Simulation summary

When HfO2 (hafnium oxide) (space group #31) is calculated with DFT-HSE06, the computed direct band gap is 5.82 eV, the density is 10.46 g/cm3 and the energy relative to competing phases is 45 meV atom⁻¹. In the lab, HfO2 (phase not stated) shows a smallest direct gap of 5.9 eV and a density of 10.2 g/cm³. We ran Boltzmann equation in r2SCAN on Pd3ZnO7 (space group #148) (temperature: 300) and found that its BTE-calculated mean phonon thermal conductivity κph at 300 K using the r²SCAN functional is 37.20 W/(m K), its minimum over directions of the r2SCAN lattice thermal conductivity (LTC) at 300 K is 8.08 W/(m K), its lattice thermal conductivity anisotropy κ_max/κ_min at 300 K (r2SCAN) is 6.4, its average frequency-normalised phonon broadening at 300 K at the r2SCAN level is 0.6 % and its off-diagonal share of the lattice thermal conductivity at 300 K from r2SCAN Boltzmann transport is 1.00 %.